{"compound": "LaNi4Pd", "space_group": "Cmmm, no. 65", "system": "neutral Ni-site vacancy (VNi) (11-fold site), 36-atom supercell, referenced to the pure elements", "method": "WC", "remark": "doubtful: it includes the strain energy of another functional's geometry", "formation energy [eV]": 1.1}